Q: What does GGA-PBEsol give for In$_3$Al$_4$AsSb$_6$ (Cm)?
A: The calculated gap between filled and empty levels is 0.000 eV.

Task: estimate the GGA-PBEsol result for the (100) surface of Sr$_2$CuFeO$_3$S (P4/nmm) (thickness t = 3.8 Å).
Answer: surface energy 0.81 J/m2

Q: What does BEEF-vdW give for the (10$\bar{1}$0) surface of Ca$_3$ZnAl$_3$Ge$_2$ (P$\bar{6}$2m) (thickness t = 12.1 Å)?
A: The density of states within about 0.2 eV of the Fermi level is 0.290 states/eV per atom.

Task: estimate the DFT-LDA result for a 2D form of FeRhSe$_2$ (P$\bar{4}$m2) (thickness 1 layer).
Answer: work function 4.26 eV

Q: What does r²SCAN give for the (100) surface of Ag2CuSbSe4 (I-42m) (5.7 Å film)?
A: The surface energy is 0.46 J/m2.

Task: estimate the GGA-PBEsol result for the (10$\bar{1}$0) surface of Sr$_3$RhIn$_3$Sn$_2$ (P$\bar{6}$2m) (thickness t = 6.7 Å).
Answer: work function 3.43 eV

Q: What does HSE give for the (010) surface of Rb4IrO4 (C2/m) (6.5 Å film) (remark: doubtful: two programs disagree under PBEsol)?
A: The calculated band gap is 1.48 eV.

Task: estimate the PET-MAD-S 1.6 (machine-learned potential) result for Ti$_6$CN$_2$ (P4$_2$/mnm).
Answer: lowest optical phonon at the zone centre (negative if imaginary) 136.9 cm⁻¹

Task: estimate the DFT-LDA result for N-site Se in B1 yttrium(III) nitride (site fraction 1/27).
Answer: calculated gap between filled and empty levels 0.000 eV

Task: estimate the HISS result for the (110) surface of Sr2Ru3O8 (C2/m) (10.8 Å film).
Answer: magnetic moment 0.31 μB/atom

Q: What does PET-OMAD-S (machine-learned potential) give for Zr$_8$Se$_3$S (Imm2)?
A: The bulk modulus is 105 GPa.

Q: What does DFT-LDA give for a neutral vacant Sb site (site 1 of 7) in InAl$_6$Sb$_7$ (R3m) (42-atom cell, μ$_i$ = μ$_i$(pure element)) (remark: doubtful: it includes the strain energy of another functional's geometry)?
A: The formation energy is 3.90 eV.

Task: estimate the GGA-PBEsol result for Re-site Tc in Cs$_3$ReO$_4$ (Imm2) (site fraction 1/4) (remark: doubtful).
Answer: calculated widest gap near the Fermi level 1.878 eV

Task: estimate the r²SCAN result for Sc2InAlN4 (P4mm).
Answer: electron effective mass 0.31 m_e

Task: estimate the GAM result for a neutral vacant Se site in KAu$_2$PSe$_4$ (I222) (32-site supercell).
Answer: calculated widest gap near the Fermi level 1.119 eV and calculated gap between filled and empty levels 1.119 eV

Q: What does PET-OMAD-S (machine-learned potential) give for In-site Ge (9-fold site) in La$_5$In$_3$O (Fmmm) (site fraction 1/12)?
A: The substitution energy is -0.79 eV.

Task: estimate the r²SCAN result for the (111) surface of Mg$_8$SiSn$_3$ (Pm$\bar{3}$m) (thickness t = 11.5 Å).
Answer: surface energy 0.54 J/m2

Q: What does GGA-PBEsol give for a (11$\bar{2}$0) slab of KScSe$_2$ (about 14 Å thick, orientation given in the ordered crystal's axes, with silver in place of the outermost potassium)?
A: The ionization potential is 5.41 eV.

Q: What does r²SCAN give for Co substituting for Ni in Zr2NiAl8 (P4/mmm) (1 in 4)?
A: The density of states within about 0.4 eV of the Fermi level is 0.348 states/eV per atom.

Task: estimate the optB88-vdW result for SnGeTe (P21/m).
Answer: volume 33.5 Å³/atom

Q: What does HSE give for the (010) surface of CuGa$_2$AsSe$_2$ (Cmc2$_1$) (thickness t = 10.3 Å)?
A: The calculated band gap is 1.64 eV.

Q: What does mBEEF give for Al-site Ge (next to 2 Al, 6 Co and 4 Ni) in CoNiAl (I4$_1$md) (x_Ge = 12.5%)?
A: The density of states within about 0.4 eV of the Fermi level is 0.525 states/eV per atom, the spin polarisation near the Fermi level is -19.70 %, the net spin moment of the cell is 12.74 μB and the largest spin moment on one atom is 1.693 μB.

Q: What does HSE give for CaBiAsO$_6$ (P312)?
A: The calculated band gap is 3.18 eV.

Task: estimate the r2SCAN+D4 result for Ga$_4$Al$_2$N$_5$As (P3m1).
Answer: density of states within about 0.4 eV of the Fermi level 0.083 states/eV per atom

Task: estimate the HISS result for a 2D form of CaOCl (C2/m) (thickness 1 layer).
Answer: ionization potential 9.23 eV

Task: estimate the GGA-PBEsol result for ZrNi$_2$Si$_2$ (Fmmm).
Answer: density of states within about 0.4 eV of the Fermi level 0.607 states/eV per atom

Q: What does EAM (force field) give for the (010) surface of CoPt$_6$Ni$_5$ (Cmmm) (thickness t = 11.4 Å)?
A: The surface energy is 2.49 J/m2.

Q: What does HSE give for the (010) surface of In$_2$GaP$_2$Sb (Imm2) (thickness t = 6.3 Å)?
A: The calculated band gap is 0.69 eV.

Q: What does HISS+SOC give for the (010) surface of IrAsTe (P21/c) (12.3 Å film) (remark: doubtful: it includes the strain energy of another functional's geometry)?
A: The surface energy is 1.45 J/m2.

Q: What does GGA-PBEsol give for Mg$_6$Pt$_8$ZnCd (Cmmm)?
A: The volume is 15.3 Å³/atom.

Task: estimate the r²SCAN result for Ag-site Au in Ag$_3$Sn (Pm$\bar{3}$m) (site fraction 1/24).
Answer: substitution energy -0.21 eV

Task: estimate the rev-vdW-DF2 result for a 2D form of Sb$_4$Se$_3$Te$_3$ (Cm) (thickness of 2 layers).
Answer: calculated band gap 0.30 eV
Experimentally, bulk Sb2Se1.5Te1.5 (alloy) has an optical gap of 0.09 eV (optical properties).